Computed values

crystal & symmetry & system & theory & remark & result \\
\hline
CH$_{3}$-terminated Si(111) (one CH$_{3}$ per surface Si atom) & - & surface C atom (bonded to 3 H, and to F of the adsorbate; 2.6 Å above the adsorbate-free surface's top heavy atom) beside reacted F2 (split into CH3F (with CH3 from the slab, with no bond to the surface) and F (on Si)), adsorbate coverage of 0.87 per nm² & HSE06 ΔSCF on r2SCAN+rVV10 geometries & other products may be lower & BE(C 1s) relative to E$_{vac}$ of the surface prior to adsorption (single-line experimental calibration) 291.93 eV \\
isolated W_ad on Cu(100) with a 1/4 ML Cl adlayer & - & - & RPBE & the same calculation in r2SCAN+rVV10 missed its lab check on metal adatoms; the adatom is metastable, as it's lower once it enters or rearranges the surface; functionals disagree on its spin; the added element's arrangement is assumed & adsorption energy referenced to the isolated gas-phase atom (negative if bound) -5.022 eV \\
SiH$_{3}$SiH$_{2}$ adsorbed on the Mo(321) surface precovered with 7.2 × 10^14 Cl atoms/cm² & - & in-plane cell area 1.11 nm² & r2SCAN+rVV10//rev-vdW-DF2 & the same calculation in rev-vdW-DF2 missed its lab check on clean surfaces; the layer rearranges into a higher form than its reference, and a lower one may exist; an adsorbate has partly split; an adsorbed state may be short-lived & formation energy ΔE$_{f}$ with respect to gaseous SiH$_{4}$ and H$_{2}$ -2.01 eV; adsorption energy difference from the bare surface (positive if weaker) 1.81 eV \\
the aqueous cleavage of the Si-Ge bond of Si(OH)-Ge at a corner of a ten-atom cage cut from silicon and capped with H, as on a (111) face, with Si elsewhere (a cluster model of SiGe) by water & - & 3 further explicit waters, in pure water, direct path with no adduct & LC-ωPBE-D3(BJ)/SMD//B3LYP-D4 & this method missed its lab check & Gibbs free energy of the reactant complex relative to the separated reactants at 25 °C 11.8 kJ/mol; relative free energy of the post-cleavage intermediate carrying a new group on its center (25 °C, sum of isolated reactants set to zero) 90.3 kJ/mol; Gibbs free energy change from the isolated reactants to the second transition state (hydrogen transfer) at 25 °C 90.1 kJ/mol; ΔG of the product complex vs. separated reactants (25 °C) -35.7 kJ/mol \\
OH-terminated amorphous SiO$_{2}$ (4.1 OH nm⁻²) & - & band of the bend of OH bonded to Si (mixed with the Si-O stretch of OH bonded to Si; 2 modes per cell) at the reacting site before the step O-H* + O-HfI3* → (O)2HfI2* + HI (earlier: HfI4 binds at O-H and loses I as HI), in-plane cell area of 1.5 nm² & rev-vdW-DF2 & such values missed their lab check in r2SCAN+rVV10; one small patch, and a learned potential made the glass & intensity-weighted centroid of the harmonic frequencies 903 1/cm \\
interfacial Ru in the Ir(111)/N-TiN(111) coincidence interface (N-terminated TiN) & - & 1 solute per 1.02 nm², 16:13 surface unit cell match, twist angle 13.9°, TiN strain 0.8% and 0.8% & DFT (PBEsol) & not checked against measurements; an idealized interface, with no sites tried inside the TiN & segregation energy at the most stable site, relative to a substitutional site in bulk Ir (negative = favorable segregation) -0.49 eV \\
Sc–CMe3 bond dissociation in gas-phase Sc(CMe3)Cl$_{2}$, giving ScCl$_{2}$ + CMe3 & - & - & PBE0-D3(BJ)//ωB97X-D3(BJ) & not checked against measurements & bond dissociation energy at 0 K 2.61 eV \\
AlAs & F-43m & Si on As's site at the Al core of the 90° Shockley partial, Burgers vector 1/6⟨112⟩, line along ⟨110⟩, glide plane (111), core structure: glide set, with the double-period reconstruction, one defect per 16.1 Å of line & r2SCAN meta-GGA & this method missed its lab check in Si; includes the potential of a charged line, which depends on the cell & binding energy to the dislocation (positive = attractive) for a mid-gap Fermi level, charge state +1 at the core and -1 in the bulk 0.67 eV; binding energy to the dislocation in charge state -1 (positive = attractive) 0.07 eV \\
a-InGaO (In:Ga = 1:5) & - & Ga atom (bonded to 4 O; 3.15 Å from the defect) at interstitial H (charge +1; as a hydroxyl; nearest metals Ga at 2.4 Å, Ga at 2.5 Å, Ga at 2.6 Å, In at 2.8 Å and Ga at 2.8 Å) & LAK on r2SCAN geometries & such values missed their lab check; a learned potential made the glass & C_Q(⁷¹Ga) -19.4 MHz \\
fivefold site of GaF$_{3}$(01$\bar{1}$2) & - & ligand transfer F* + SiCl(CH3)3 → Cl* + SiF(CH3)3, which hands Cl to a top Ga atom (originally bonded to 5 F), surface area of 2.01 nm² per cell & RPBE//r2SCAN+rVV10 & not checked against measurements; the ligand ends on another atom & ΔE$_{rxn}$ (separated reactants → separated products) -0.47 eV; reaction energy of the product desorption step -0.44 eV \\
an O vacancy near the interface of amorphous Al2O3 on β-Ga2O3(-201) & - & 1.4 Å into the amorphous Al2O3 from interface 1, at a site bonded to 3 Al & HSE06 hybrid DFT & one site in one model & net spin moment, q = +1 1 μB; shortest Al···Al separation across the vacancy, charge state +1 3.17 Å; highest Hirshfeld atomic spin density, on Al, q = +1 0.36 μB \\
Ir & Fm$\bar{3}$m, No. 225 & substitutional K & RPBE on r2SCAN geometries & not checked against measurements & dissolution energy of K, referenced to bulk K 5.29 eV \\
the transition state of the gas-phase abstraction HfF4 + SiCl3 → HfF3 + SiCl3F & - & doublet path & ωB97X-D3(BJ) & - & breaking Hf–F bond length 2.27 Å; Mayer bond order of the breaking Hf–F bond 0.29; forming Si–F bond length 1.74 Å; BO_Mayer(Si–F) of the forming bond 0.76 \\
fivefold site of ScF$_{3}$(100) & - & ligand transfer F* + Sn(acac)2 → acac* + SnF(acac), which hands acac to a top Sc atom (originally bonded to 5 F), surface area of 1.62 nm² per cell & r2SCAN+rVV10 & not checked against measurements & ΔE$_{rxn}$ (separated reactants → adsorbed products, before desorption) -1.89 eV; reaction energy ΔE = E(separated products) − E(separated reactants), lowest-energy surface structure found -1.11 eV \\
interstitial F at the C54-TiSi$_{2}$(001)/N-terminated TiN(111) coincidence interface & - & most stable interstitial site, one solute atom per 1.38 nm², matched at 7:19 surface cells, rotated by 4.2°, TiN strained by -3.1% and -3.6%, with a the shortest axis and c the longest & r2SCAN meta-GGA & not checked against measurements; an idealized interface, with no sites tried inside the TiN & energy change on segregation from an interstitial site in bulk TiSi$_{2}$ (negative if energetically favourable) -2.79 eV \\
diamond (C) & - & complex of substitutional Al and substitutional O, charge 0, spin 1/2, about Cs symmetry, nucleus: C with 4 C at 1.53 to 1.55 Å, 2.34 Å from the atom with the most spin & r2SCAN on HSE06 geometries & - & integrated spin magnetization in the atom's Voronoi volume 0.029 electrons \\
AlRh & Pm$\bar{3}$m, No. 221 & vacancy-assisted La migration, substitutional on the Al site, paired with V_Al & PBEsol on r2SCAN geometries & not checked against measurements & solute–vacancy binding energy (positive = attractive) 0.44 eV \\
Ti_i in amorphous HfO$_{2}$ & - & E$_{F}$ = (E$_{VBM}$ + E$_{CBM}$)/2 & HSE06 on r2SCAN geometries & not checked against measurements; a learned potential made the glass & ground-state charge state 4 e \\
zinc-blende CdS & F-43m & Re on Cd's site, with chemical potentials relative to the elements of 0 eV for Re and 0 eV for Cd & r2SCAN with HSE06 band edges + a hydrogenic model with r2SCAN's band mass & not checked against measurements & ΔE$_{f}$(q = 0) with the Fermi energy at the VBM 4.22 eV \\
reactant complex of the gas-phase abstraction Ru(cymene)(tmm) + F → Ru(cyclo[C(CH(CH3)2)CHCHC(CH2)CHCH])(tmm) + HF & - & doublet; cymene: p-cymene, tmm: trimethylenemethane & PBE0-D3(BJ)//ωB97X-D3(BJ) & not checked against measurements & enthalpy relative to the separated reactants at 298 K -207.6 kJ/mol \\
a-InGaZnO (In:Ga:Zn = 4:1:1) & - & In atom (with a share of the trapped electrons; neighbours O at 2.11, 2.18 and 2.20 Å; nearest metal In at 2.77 Å; 2.84 Å from the defect) at interstitial H (charge -1; as a hydroxyl; nearest metals Ga at 2.5 Å, Ga at 2.5 Å, In at 2.6 Å, In at 2.7 Å and In at 2.8 Å) & r2SCAN ΔSCF & not checked against measurements; a learned potential made the glass; the structure isn't a minimum in HSE06; metals trap two of the electrons, and in HSE06 such forms are almost never as stable as charge +1; without the cell's charged background, about 0.2 eV higher per unit of positive charge & In 3d chemical shift in binding energy, referenced to the average of all In sites in the defect-free film 0.14 eV \\
an extra C atom in amorphous Ti42C17N41 & - & mean over cells & r2SCAN on a learned potential's geometries & a learned potential made the glass; too high, as those sites weren't relaxed in DFT & median excess energy of the other sites over the most stable one 2.88 eV \\
a-InGaZnO (In:Ga:Zn = 3:2:1) & - & O atom (neighbours Ga at 1.82 Å (which has 4 O), In at 2.13 Å (6 O), In at 2.19 Å (6 O); 3.36 Å from the defect) at an O vacancy (charge +2; the missing O was bonded to 1 In and 2 Ga; nearest metals In at 2.3 Å, Ga at 2.3 Å, Ga at 2.4 Å, In at 2.9 Å and In at 3.4 Å), convolved with a 1 eV broadening function, energies calibrated on the observed peak of ZnO & r2SCAN with a full core hole & such values missed their lab check; a learned potential made the glass; includes a lasting rearrangement of the glass & O K-edge XANES onset energy at σ = 0.25 Mb 531.89 eV; O K-edge absorption centroid position in the 528–548 eV window 538.14 eV; 1st peak energy in O K-XANES (of 5 peaks) 533.8 eV; energy position of oxygen K-edge XANES peak 2 of 5 536.5 eV; energy of the 3rd of 5 absorption maxima at the oxygen K edge 538.4 eV; photon energy of the 4th of 5 absorption maxima at the oxygen K edge 541.6 eV \\
Hf & P6$_{3}$/mmc, No. 194 & under uniaxial tension along [2$\bar{1}$$\bar{1}$0], all other stress components relaxed & DFT (PBEsol) & not checked against measurements & critical engineering strain ε$_{c}$ at peak tensile stress 6.0 % \\